First-principles data

Rh2Si2Se [Pnma] / r²SCAN+rVV10 / calculated band gap 0.00 eV
SiS2-type beryllium chloride / hybrid DFT (HSE06) / calculated band gap 7.87 eV